{"formula": "magnesium tetrahydroaluminate (MgAl₂H₈)", "sg": "P2, #3", "xc": "derived from G0W0 with the Bethe-Salpeter equation (from r2SCAN)", "computed optical bandgap mismatch relative to a target of 5.2 eV [eV]": 0.52}